compound; space group; theory; result
C₁₄H₉CuNO₅; No. 4; r2SCAN+rVV10; cell volume per atom 9 Å3/atom
Ga₅Pt₂Sc₄; No. 10; r2SCAN; "real part of the relative permittivity at 633 nm -6.8; ε2 at 633 nm 16"
Sr₃Si₈P₁₄; No. 14; r2SCAN; E(VB) − E(VB−1) 0.20 eV
PbCa₅Se₆; No. 12; r2SCAN+rVV10; formation energy -2.0 eV per atom
C₇H₇AgO₃S; No. 14; r2SCAN+rVV10; "effective mass of electrons along the crystallographic c axis 0.90 m₀; b-axis electron effective mass 1.0 m₀; me* (⊥ bc) 11 m₀"
Ru₅Zr₂ScSi₂; No. 127; r2SCAN; density of states at the Fermi energy 0.32 per eV per atom
Hg₂As₃Br; No. 15; r2SCAN+rVV10; electron band mass 0.37 m₀
BiAg₂Cs₄Sb; No. 38; r2SCAN+rVV10 shifted to the HSE06 gap; "refractive index n (λ → ∞) 2.67; optical permittivity ε_opt 7.14; index of refraction at 589 nm 3.81; long-wavelength birefringence 0.411; optical anisotropy Δn (589 nm) 1.438; threshold energy for direct absorption of 1 per micrometer 1.88 eV"